Simulation summary

| crystal | case | method | remark | result |
|---|---|---|---|---|
| clean anatase-TiO$_2$(101) slab | N atom (bonded to 2 C and Si, and to Ti of the surface; one of 2 alike) of intact adsorbed SiH(NMe2)3, surface coverage 0.86 nm⁻² | PBEsol ΔSCF on r2SCAN+rVV10 geometries | not checked against measurements; at best metastable, as a reacted form is lower | N 1s core-electron binding energy shift (ΔCEBE) from N attached to 2 C and one Si in gaseous (Me2N)3SiH 0.77 eV |
| cubic diamond (C) | $\mathrm{Sn_{C}}$-$\mathrm{N_{C}}$ complex, charge +1, atom: N with 3 C at 1.51 Å and 1 Sn at 1.91 Å, part of the defect | r2SCAN ΔSCF | such values missed their lab check; one k-point can split like atoms by about 0.3 eV | ΔE$_B$(N 1s) relative to N_C (q = +1) -1.37 eV; initial-state contribution to the N 1s core-level shift relative to substitutional N on the C site in charge state +1 -1.60 eV; N 1s XPS shift due to final-state effects (referenced to nitrogen substituting for carbon in the +1 charge state) 0.23 eV |
| adsorbate-free Ru (0001) facet | N atom (in C8H24N4Ta; bonded to 2 C and Ta) of the adsorbed product of the step Ta(NMe2)5 → Ta(NMe2)4* + NMe2*, surface coverage 0.99 nm⁻² | PBEsol ΔSCF on r2SCAN+rVV10 geometries | not checked against measurements; the product may have lower forms; the hole is probably overscreened in this small cell; a charge-transfer final state, so the main line may lie higher | core-level N 1s binding-energy shift (relative to N bonded to 2 C and Ta in gaseous Ta(NMe2)5, a mean over 5 such atoms, after adding the adsorbate-free surface's work function) 0.47 eV |
| (0001) face of alpha-phase Al$_2$O$_3$, hydroxylated to 5.1 terminally bound and 5.1 bridge-bonded OH per nm² | N atom (in C2H8N, which has no bond to the surface; bonded to 2 H and 2 C; donating 2 H bonds to O) of reacted HNMe2 (turned into C2H8N (with H from the slab, with no bond to the surface)), surface coverage 0.73 nm⁻² | PBEsol ΔSCF on r2SCAN+rVV10 geometries | not checked against measurements; other products may be lower | N 1s BE shift relative to N bonded to H and 2 C in gaseous HNMe2 2.45 eV |
| am-InGaZnO$_4$ with a surface OH concentration of 6.9 per nm² | N atom (bonded to 2 C and Ta; one of 2 alike) of intact adsorbed Ta(NMe2)5, surface coverage 0.86 nm⁻² | r2SCAN ΔSCF on r2SCAN+rVV10 geometries | not checked against measurements; one small patch, and a learned potential made the glass; the surface is metastable, as it has a lower form; at best metastable, as a reacted form is lower | core-level N 1s binding-energy shift relative to N bonded to 2 C and Ta in gaseous Ta(NMe2)5, a mean over 5 such atoms -0.79 eV; initial-state N 1s chemical shift relative to N bonded to 2 C and Ta in gaseous PDMAT, averaged over 5 such sites 0.20 eV; core-hole screening contribution to the nitrogen 1s shift relative to N bonded to 2 C and Ta in gaseous Ta(NMe2)5, mean of 5 such atoms -0.99 eV |
| GaN(0001)–Al$_2$SiO$_5$ interface structure | N atom (bonded to 4 Ga at 1.89 to 2.04 Å; 1.9 Å from the defect's centre; 1.5 Å into the GaN from the interface at the Ga face (0001) of GaN) at a Ga dangling bond (backed by three N) (charge +1; 1.2 Å into the GaN from the interface at the Ga face (0001) of GaN) in a stack | r2SCAN ΔSCF on HSE06 geometries | atoms' shifts narrowly missed their lab check; one small model of the interface | N 1s binding energy shift referenced to the average in the interior of defect-free GaN 1.02 eV |
| OH-terminated α-cristobalite SiO$_2$(101) bearing 4.9 single Si–OH groups per square nanometer | N atom (in C4H11N2Sb; bonded to 2 C and Sb) of the adsorbed product of the step O-Sb(NMe2)2* + H → O-Sb(NMe2)(NMeCH2)* + H2 (earlier: Sb(NMe2)3 binds at O-H and loses NMe2 as HNMe2), surface coverage 0.61 nm⁻² | PBEsol ΔSCF on r2SCAN+rVV10 geometries | not checked against measurements; the product may have lower forms; less sure, as electrons probably drifted into a level that the hole pulls down | core-level N 1s binding-energy shift (relative to N bonded to 2 C and Sb in gaseous Sb(NMe2)3) 1.41 eV |
| bare monoclinic HfO2(001) | N atom (bonded to 2 C and Si, and to Hf of the surface) of intact adsorbed SiMe2(NMe2)2, coverage 0.95 per nm² | PBEsol ΔSCF on r2SCAN+rVV10 geometries | not checked against measurements; the surface is metastable, as it has a lower form; a bond of the surface opens | N 1s CLS (ref.: N bonded to 2 C and 1 Si in BDMADMS gas) 1.26 eV |
| Si3N4 on Si(001) | N atom (bonded to 1 H at 1.02 Å and 2 Si at 1.70 to 1.73 Å; 0.5 Å from the defect's centre; 0.1 Å into the amorphous Si3N4 from the interface) at an N dangling bond (backed by two Si) with added H (charge +2; 0.1 Å into the amorphous Si3N4 from the interface) in a stack | HSE06 ΔSCF | atoms' shifts narrowly missed their lab check; one small model of the interface; includes a wider rearrangement of the stack | N 1s core-level shift with respect to the mean binding energy in the interior of a-Si$_3$N$_4$ without the defect 1.07 eV |
| AlN | $\mathrm{H_{i}}$-$\mathrm{Hf_{Al}}$ complex, charge 0, atom: N with 4 Al at 1.91 to 1.94 Å, 3.0 Å from the defect | r2SCAN ΔSCF | such values missed their lab check | N 1s core-level shift relative to the perfect crystal 0.31 eV; initial-state N 1s binding-energy shift with respect to the pristine crystal 0.44 eV; screening contribution to the N 1s binding-energy shift with respect to the pristine crystal -0.13 eV |
| amorphous HfO$_2$ film with TaN(001) top and bottom electrodes and 4.8 × 10¹⁴ cm⁻² of extra oxygen | N atom (bonded to 1 Ta at 1.90 Å and 2 Hf at 2.19 Å; 0.1 Å from the defect's centre; 1.9 Å into the amorphous HfO2 from the electrode's outer plane) at an O vacancy (2.0 Å into the amorphous HfO2 from the electrode's outer plane) in a stack | r2SCAN ΔSCF | atoms' shifts narrowly missed their lab check; one small model of the interface; the stack has a lower, rebuilt form; includes a wider rearrangement of the stack; atoms move off their sites | change in the same atom's N 1s binding energy on introducing the defect -1.40 eV |
| clean, dimerized Si$_{0.5}$Ge$_{0.5}$(100) with p(2x2) dimer buckling | N atom (bonded to 2 C and Hf, and to Si of the surface) of intact adsorbed HfCp(NMe2)3, surface coverage 0.82 nm⁻² | r2SCAN ΔSCF on r2SCAN+rVV10 geometries | not checked against measurements; one random arrangement of the alloy; partly dissociated, with a bond stretched by over 18%; at best metastable, as a reacted form is lower | N 1s CLS referenced to N bonded to 2 C and Hf in free CpHf(NMe2)3, average of 3 like atoms 1.17 eV; ΔBE_initial(N 1s) vs. N bonded to 2 C and Hf in gas-phase HfCp(NMe2)3, 3-atom mean 2.86 eV; ΔE$_{FS}$(N 1s) relative to N bonded to 2 C and Hf in gaseous HfCp(NMe2)3, mean over 3 such atoms -1.69 eV |
| bare cubic TaN(100), distorted | N atom (bonded to 2 C and Zr, and to Ta of the surface; N-C 1.47 to 1.48 Å, N-Zr 2.18 Å, N-surface Ta 2.34 Å) of intact adsorbed Zr(NEtMe)4, coverage 0.65 per nm² | PBEsol ΔSCF on r2SCAN+rVV10 geometries | not checked against measurements; the thin slab distorts; the surface is metastable, as it has a lower form; the slab is probably too thin, so it may be 0.4 eV off; the hole is probably overscreened in this small cell | core-level N 1s binding-energy shift (relative to N bonded to 2 C and Zr in gaseous Zr(NEtMe)4, after adding the adsorbate-free surface's work function) 0.24 eV |
| GaN capped with Si$_3$N$_4$ on its polar surfaces | N atom (bonded to 2 Si at 1.72 to 1.77 Å and 1 Ga at 1.97 Å; 0.0 Å from the defect's centre; 1.3 Å into the amorphous Si3N4 from the interface at the Ga face (0001) of GaN) at an N dangling bond (backed by two Si and one Ga) (charge -1; 1.3 Å into the amorphous Si3N4 from the interface at the Ga face (0001) of GaN) in a stack | HSE06 ΔSCF | atoms' shifts narrowly missed their lab check; one small model of the interface; includes this model's interface dipole | N 1s binding energy shift referenced to the average in the interior of defect-free GaN -0.71 eV |